Q: What does r2SCAN+rVV10 give for orthorhombic BiMg3LiTe2 (#31)?
A: The volume is 30 Å³ per atom.

Task: estimate the r2SCAN result for BaCe2O2N2 (R-3m).
Answer: volume 17 Å³ per atom

Task: estimate the r2SCAN result for cubic Pa2La2O7 (#227).
Answer: volume 16 Å³ per atom

Q: What does r2SCAN give for rhombohedral AlDy2FrO5 (#167)?
A: The volume is 15 Å³ per atom.

Q: What does r2SCAN give for orthorhombic Ca4SrSi2 (#55)?
A: The volume is 32 Å³ per atom.

Task: estimate the r2SCAN result for monoclinic AlTaCu2 (#12).
Answer: volume 14 Å³ per atom

Q: What does r2SCAN give for WRuIr2 (Cmcm)?
A: The volume is 14 Å³ per atom.

Task: estimate the r2SCAN+rVV10 result for monoclinic GaBi3Se6 (#5).
Answer: volume 29 Å³ per atom

Q: What does r2SCAN give for hexagonal Ga2Fe3Hf3Si (#189)?
A: The volume is 15 Å³ per atom.

Q: What does r2SCAN give for rhombohedral AlCoMgGeO6 (#148)?
A: The volume is 9 Å³ per atom.

Q: What does r2SCAN+U give for orthorhombic Mo3FeO6 (#45)?
A: The volume is 12 Å³ per atom.

Q: What does r2SCAN give for In2Ga3N5 (C2)?
A: The volume is 13 Å³ per atom.

Task: estimate the r2SCAN result for monoclinic MoInO (#10).
Answer: volume 17 Å³ per atom

Task: estimate the r2SCAN+U+rVV10 result for CoB2O3F(NO3) (R3).
Answer: volume 11 Å³ per atom

Task: estimate the r2SCAN result for orthorhombic Mo2Cu2O5 (#51).
Answer: volume 13 Å³ per atom

Task: estimate the r2SCAN result for monoclinic BaSiBi (#12).
Answer: volume 34 Å³ per atom